DFT results

| crystal | symmetry | case | theory | shortest I–Ge bond length, q = +1 [Å] | I displacement from the ideal lattice site, charge state +1 [Å] | shortest I–Ge bond length, q = -1 [Å] | I displacement from the ideal lattice site, charge state -1 [Å] |
|---|---|---|---|---|---|---|---|
| GeAsSe | No. 52 | I_Se | DD-RSH-CAM | 2.62 | 0.13 | 2.55 | 0.22 |